Computed values

1. TaW2Ti (space group Imm2): MACE-MPA-0 (machine-learned potential) atomic volume 16.6 Å3/atom
2. BeCu2SiS4 (space group I-42m): DFT (LDA) atomic volume 15.9 Å3/atom